Simulation summary

With DFT-r2SCAN, we obtain for LuCoH3(1 0 0) (Cmcm) (7.1 Å thick film) an electron affinity (EA) of 2.95 eV. Calculations on CaCuAl (I4/mmm) with MACE-MPA-0 (machine-learned potential) yield a VRH shear modulus G of 27.36 GPa, an E_Hill of 69.04 GPa, a C11 of 89.69 GPa, a C12 of 23.97 GPa, a C13 of 34.95 GPa and a C33 of 68.26 GPa. With DFT-r2SCAN, we obtain for the (110) surface of Mg3Sc4Ru (P4/mmm) (4.5 Å film) an average DOS within approximately ±0.2 eV of the Fermi level of 0.831 states/eV per atom. With AM05, we obtain for Ta3VFe4P4 (Pm) an average DOS within approximately ±0.4 eV of the Fermi level of 0.544 states/eV per atom. Calculations on Mn substituting for Nb in NbGe2 (P3212) (1 in 9) with SevenNet-0 (machine-learned potential) yield an energy of substitution of 1.18 eV. Calculations on a neutral antimony-on-selenium antisite in Sc6Sb3AsSe2 (C2/m) (36-atom host supercell, chemical potentials taken from the elemental phases) with DFT-r2SCAN yield a ΔEf of 1.51 eV. With HISS, we obtain for Al13Ge2P10Sb5 (P1) (middle pair) (remark: doubtful: it includes the strain energy of another functional's geometry) a pair interaction energy E_int (negative values indicate attraction) of -0.249 eV. With HSEsol, we obtain for Sc6GeSe2S3(0 1 0) (C2/m) (5.6 Å thick film) an average DOS within approximately ±0.2 eV of the Fermi level of 0.304 states/eV per atom.